DFT results

| Compound | Space group | System | Theory | Remark | Result | expt. |
|---|---|---|---|---|---|---|
| YCrMoN$_4$ | P-1 | - | r2SCAN | - | ΔE$_f$ -0.91 eV atom⁻¹ | - |
| SnSiSe3 | Ibam | (310) surface | r2SCAN+rVV10 | perhaps lowered by a distortion | surface energy γ 0.16 J m-2 | - |
| LaVO4 | Cmcm | - | r2SCAN | - | ΔE$_f$ -3.25 eV atom⁻¹ | - |
| Cu$_2$O$_3$ | Fdd2 | - | r2SCAN | - | V/N 9.8 Å^3/atom | - |
| alpha-Ga$_2$O$_3$ | - | - | r2SCAN | - | mass density 6.46 g/cc; signed distance to the hull of all other phases (positive above) 18 meV atom⁻¹; cohesive energy E$_c$ 4.91 eV atom⁻¹ | density = 6.44 g/cm³ (alpha); Ga2O3 (C2/m): cohesive energy = 4.94 eV per atom (heats of formation) |
| CaFeSn(PO4)3 | R3c | - | r2SCAN+U | - | modulus of rigidity 59 GPa; modulus of elasticity 153 GPa | - |
| AgAuNb$_4$Br$_4$F$_{24}$ | P-1 | - | rev-vdW-DF2 | - | V/N 17.6 Å^3/atom | - |
| VTcO4 | I41md | - | r2SCAN+U | not an altermagnet | transport spin polarization for the optimal current direction 0.00 %; maximum altermagnetic splitting ΔE$_{max}$ 0.00 eV; average altermagnetic spin splitting 0.000 eV | - |